DFT results

r²SCAN gives Ti2SiO6 (P2, No. 3) a net magnetic moment μ of 0.00 μB/atom.
r²SCAN predicts that Zn5O4 (Cm, No. 8) has a net magnetic moment μ of 0.00 μB/atom.
r²SCAN gives NiB8 (Pm, No. 6) a net magnetic moment μ of 0.00 μB/atom.
r²SCAN+rVV10 gives SnMo2O7 (C2/c) (remark: the magnetic order is undecided) a net magnetic moment μ of 0.02 μB/atom.
r²SCAN predicts that RuMg (I4122, No. 98) has a net magnetic moment μ of 0.00 μB/atom.
r²SCAN gives Ba2SrB2O6 (C2/m, No. 12) a net magnetic moment μ of 0.00 μB/atom.
r²SCAN predicts that Bi3Ni3O11 (Pn-3) (remark: the magnetic order is undecided) has a net magnetic moment μ of 0.06 μB/atom.
r²SCAN gives ScCaCF (R-3m, No. 166) a net magnetic moment μ of 0.00 μB/atom.
r²SCAN predicts that Zr4NbWN6 (Pm) has a net magnetic moment μ of 0.00 μB/atom.
r²SCAN+U gives tetragonal MoO2 a net magnetic moment μ of 0.67 μB/atom.
r²SCAN gives Ru7La3 (P-6, No. 174) a net magnetic moment μ of 0.00 μB/atom.
r²SCAN+rVV10 predicts that Bi2Sb3P3 (C2/c, No. 15) has a net magnetic moment μ of 0.00 μB/atom.
r²SCAN predicts that CuIn2Ge2N5 (Cc) has a net magnetic moment μ of 0.00 μB/atom.
r²SCAN predicts that Cr4S5 (Cmc21, No. 36) has a net magnetic moment μ of 1.56 μB/atom.
r²SCAN gives ZnRe3Zr2 (R-3m, No. 166) a net magnetic moment μ of 0.00 μB/atom.
r²SCAN+rVV10 gives O4Al4F16 (Pm, No. 6) (remark: the magnetic order is undecided) a net magnetic moment μ of 0.02 μB/atom.
r²SCAN predicts that NiFrO2 (Cmce, No. 64) has a net magnetic moment μ of 0.00 μB/atom.
r²SCAN predicts that Ru3B (R-3c, No. 167) has a net magnetic moment μ of 0.00 μB/atom.
r²SCAN+rVV10 gives YCa2P (P4/nmm, No. 129) a net magnetic moment μ of 0.13 μB/atom.
r²SCAN gives Ir5Bi (P-1) a net magnetic moment μ of 0.00 μB/atom.
r²SCAN gives LaNbO3 (P-3) a net magnetic moment μ of 0.00 μB/atom.
r²SCAN gives Ca6BiO8 (Fm-3m) (remark: the magnetic order is undecided) a net magnetic moment μ of 0.03 μB/atom.
r²SCAN+rVV10 predicts that PtSr2PI (R3m, No. 160) has a net magnetic moment μ of 0.00 μB/atom.
r²SCAN gives Ni4Fe (I4/m, No. 87) a net magnetic moment μ of 1.16 μB/atom. In experiments on Ni0.8Fe0.2 (alloy, Fm-3m), the saturation moment per atom is 1 μB.
r²SCAN+rVV10 gives GaNiTe2 (I4/mmm, No. 139) a net magnetic moment μ of 0.00 μB/atom.
r²SCAN predicts that TiSc2MgS6 (R-3, No. 148) has a net magnetic moment μ of 0.00 μB/atom.
r²SCAN predicts that ScGa3O3 (P-31m) has a net magnetic moment μ of 0.00 μB/atom.
r²SCAN predicts that Tm7Te (Cmcm) (remark: 4f moments left out; the magnetic order is undecided) has a net magnetic moment μ of 0.03 μB/atom.
r²SCAN+U predicts that Cr4O7 (P-1, No. 2) has a net magnetic moment μ of 0.91 μB/atom.
r²SCAN+rVV10 gives AlBiSe2F4 (P3, No. 143) a net magnetic moment μ of 0.00 μB/atom.
r²SCAN+rVV10 gives BiPtO4 (C2) a net magnetic moment μ of 0.00 μB/atom.
r²SCAN+U+rVV10 gives Ni2Bi2O5 (C2/m, No. 12) a net magnetic moment μ of 0.00 μB/atom.